First-principles data

Compound; Symmetry; System; Method; Remark; A_iso(⁷⁵As) [MHz]; ⁷⁵As anisotropic hyperfine constant b (A∥ = a + 2b) [MHz]
zinc-blende GaAs; F-43m; zirconium at the gallium position, charge 0, spin 1/2, about D2 symmetry, nucleus: As with 3 Ga at 2.44 to 2.45 Å and 1 Zr at 2.61 Å, 2.61 Å from the atom with the most spin, mean of 4 alike; PBEsol on HSE06 geometries; "the isotropic part lacks core polarization; in a test radical the isotropic part was over 25% off the all-electron value"; -33.8; -2.15